Simulation summary

According to DFT-r2SCAN, a Ga atom (bonded to 4 O; 2.34 Å from the defect) at interstitial H (charge +1; as a hydroxyl; nearest metals Ga at 2.3 Å, Ga at 2.5 Å, In at 3.2 Å, Ga at 3.4 Å and In at 3.5 Å) in a-InGaZnO₄ model prepared by cooling at 270 K/ps (remark: not checked against measurements; a learned potential made the glass; includes a lasting rearrangement of the glass; without the cell's charged background, about 0.2 eV higher per unit of positive charge; with the core hole its sign may differ) has an initial-state Ga 1s core-level binding energy shift relative to the Ga average in the defect-free film of 0.49 eV and a ΔEB(Ga 1s, initial state) with respect to the same site in the defect-free cell of 0.32 eV.